Simulation summary

Formula  Space group  Method  Magnetic moment [μB/atom]
BeH(BH4)  I-4  r²SCAN  0.00
orthorhombic B6S  No. 57  r²SCAN+rVV10  0.00